Computed values

1. cubic boron nitride in F-43m, B_{N}, charge -1, spin 1/2, about C3v symmetry: r2SCAN on HSE06 geometries net spin on all the B atoms 0.78 electrons, net spin on all the N atoms 0.22 electrons